Calculated properties

Task: estimate the DFT-HSE06 result for a regular As-As bond with an added H atom near the Al2O3/As-terminated GaAs(001) interface (1.0 Å below the upper Al2O3/As-terminated GaAs(001) interface (interface 1), in the GaAs) (remark: one site in one model; this method missed its lab check).
Answer: a_iso (75As, atom with the most spin, q = 0) 95.5 MHz

Task: estimate the DFT-HSE06 result for an interface-adjacent H interstitial in the HfO2/GaAs(110) heterostructure (0.2 Å into the GaAs from interface 2, the lower (110) face of GaAs against HfO2, bonded to 1 O at charge +1, bonded to 2 Hf at charge -1) (remark: one site in one model; this method missed its lab check).
Answer: a_iso (75As, atom with the most spin, q = 0) 589.9 MHz